DFT results

compound & case & functional & remark & energy of B in the substitutional position above its ground-state configuration there [eV] & excess energy of B on an interstitial site over the most favorable B configuration there [eV] \\
\hline
B diffusion along the coincidence interface of Cu(111) with bcc Ta(110) & near-coincidence match 14:10, rotated through 10.2°, Ta layer strained in plane by 3.1% and -2.7% & DFT-PBEsol & the same calculation in r2SCAN missed its lab check; an idealized interface & 0.66 & 0.00 \\
B diffusion along the coincidence interface of Ru(0001) with Ta-terminated WC-type TaN(0001) & surface cell ratio 16:13, misorientation 13.9°, ε1 = 2.2% and ε2 = 2.2% in TaN & DFT (r2SCAN) & this method missed its lab check; an idealized interface & 0.97 & 0.00 \\
volume diffusion of boron in molybdenum & - & DFT (r2SCAN) & this method missed its lab check & 0.35 & 0.00 \\